Computed values

Q: What does r²SCAN+rVV10 give for Cs6Po2Se in Immm?
A: The electron mass (along b) is 0.31 m_e, the electron mass (along a) is 0.31 m_e and the electron mass (along c) is 0.32 m_e.

Task: estimate the r²SCAN+U result for Sr3LaCo2O8 in Cm.
Answer: electron mass (along c) 2.0 m_e and electron mass (along b) 5.9 m_e

Q: What does r²SCAN+U give for YVW2O8 in P2/c?
A: The electron mass (at 5° from c) is 2.1 m_e, the electron mass (along b) is 4.4 m_e and the electron mass (at 5° from the normal to the bc plane) is 15 m_e.

Q: What does r²SCAN+U give for CoCrWO6 in P42nm?
A: The electron mass (in the ab plane) is 1.1 m_e and the electron mass (along c) is 1.3 m_e.

Task: estimate the r²SCAN+rVV10 result for KPuS2 in R-3m.
Answer: electron mass (in the ab plane) 7.5 m_e

Task: estimate the r²SCAN result for CsNaSiH6 in P312.
Answer: electron mass (in the ab plane) 0.48 m_e and electron mass (along c) 0.44 m_e

Q: What does r²SCAN+rVV10 give for C15H10O3 in Cc?
A: The electron mass (at 13° from a) is 4.1 m_e, the electron mass (along b) is 11 m_e and the electron mass (at 13° from the normal to the ab plane) is 16 m_e.

Task: estimate the r²SCAN+rVV10 result for Ba3EuBr4F4 in P4mm.
Answer: electron mass (in the ab plane) 0.42 m_e and electron mass (along c) 1.3 m_e

Q: What does r²SCAN give for SmHoO2Se in P21/m?
A: The electron mass (at 9° from [10−1]) is 0.52 m_e, the electron mass (along b) is 0.76 m_e and the electron mass (at 18° from [101]) is 0.95 m_e.

Task: estimate the r²SCAN+rVV10 result for ZnGeF4 in P-1.
Answer: electron mass (at 13° from [01−1]) 0.50 m_e, electron mass (at 21° from [110]) 0.80 m_e and electron mass (at 21° from the normal to the bc plane) 1.2 m_e

Q: What does r²SCAN give for La2GaAlO6 in C2/m?
A: The electron mass (along b) is 0.65 m_e, the electron mass (at 13° from a) is 0.78 m_e and the electron mass (at 13° from the normal to the ab plane) is 0.86 m_e.

Task: estimate the r²SCAN+rVV10 result for C14H10N4S2 in P21/c.
Answer: electron mass (along b) 3.0 m_e, electron mass (at 9° from c) 8.2 m_e and electron mass (at 9° from the normal to the bc plane) 20 m_e